DFT results

At the DFT (r2SCAN) level, Y2InN(150) (Cmcm, orthorhombic) shows an E_vac − EF of 3.06 eV.
At the hybrid DFT (HSE06) level, ordered Mg0.5Zn0.5S (P-4m2, tetragonal) shows a theoretical energy gap of 3.81 eV.
According to DFT (r2SCAN), the (10-11) surface of ZrNb2C3 (P63/mmc) has a surface energy of 2.42 J/m2.
At the DFT (r2SCAN) level, AlBO3 (aluminum orthoborate) (C2/c, monoclinic) shows a mass per unit volume of 2.68 g cm⁻³, an energy relative to competing phases of 87 meV atom⁻¹ and an atomisation energy per atom of 6.51 eV atom⁻¹.